DFT results

| Crystal | Case | Method | Remark | Lowest saddle-point energy relative to the initial site for one H hop between metals, q = -1 [eV] |
|---|---|---|---|---|
| interstitial hydrogen in amorphous InGaZnO4 quenched at 3 K/ps | mean across sites | HSE06 (relaxed in HSE06) | a learned potential made the glass; not checked against measurements; in r2SCAN it would probably ionise first at some sites | 0.69 |